| compound | space group | theory | remark | formation energy [eV per atom] |
|---|---|---|---|---|
| Ga₇P₅As₂ | R3m, no. 160 | HSE | doubtful: it includes the strain energy of another functional's geometry | -0.49 |
| Al₆GaAs₇ | I-4m2, no. 119 | r²SCAN | - | -0.61 |
| BaCa3MgTe5 | Cm | GGA-PBEsol | - | -1.48 |
| MgCd3Zn3Se7 | R3m | PBEsol+D3(BJ) | doubtful: it includes the strain energy of another functional's geometry | -0.53 |
| Al₄PdSi | P4/mmm, no. 123 | GGA-PBEsol | - | -0.31 |
| ordered LiMg₀.₅Hg₀.₅Bi | P-4m2, no. 115 | DFT-LDA | - | -0.34 |
| ordered Ba₃Mg₀.₅Zn₀.₅O₄ | R32, no. 155 | GGA-PBEsol | - | -2.43 |
| NbAu | P4/nmm | rev-vdW-DF2 | - | -0.14 |